First-principles data

Task: estimate the TASK result for interstitial H near the interface of HfO2/SiO2 on Si0.5Ge0.5(001) strained to Si (1.3 Å into the amorphous SiO2 from interface 1, the upper (001) face of Si0.5Ge0.5 against SiO2, bonded to 1 Si at charge +1, bonded to 1 Si at charge -1) (remark: one site in one model; one charge is only metastable; its rebonding leaves an atom further out short of a bond; not converged with the cell's size; the same calculation in HSE06 missed its lab check).
Answer: E(+1/-1) − E_V, with E_V of Si0.5Ge0.5 -0.19 eV

Task: estimate the TASK result for interstitial H near the interface of SiO2 on relaxed Si0.5Ge0.5(001) (0.3 Å into the Si0.5Ge0.5 from interface 1, bonded to 2 Si at charge +1, bonded to 1 Si at charge -1) (remark: one site in one model; a metastable level in HSE06; the same calculation in HSE06 missed its lab check).
Answer: E(+1/0) − E_V, with E_V of Si0.5Ge0.5 0.59 eV and E(0/-1) − E_V, with E_V of Si0.5Ge0.5 0.15 eV